Formula & System & Theory & Remark & ΔE$_{rxn}$ (separated reactants → adsorbed products) [eV] \\
\hline
pristine amorphous HfO$_2$ & reaction Ru(tmm)(CO)3 → RuC7H6O3* (in which its C bonds to the surface's O; Ru(tmm)(CO)3 = tricarbonyl(trimethylenemethane)ruthenium), 1.19 nm² supercell & HSE06-D3(BJ)//r²SCAN+rVV10 & not checked against measurements; one patch of a glass that a learned potential made & -1.50 \\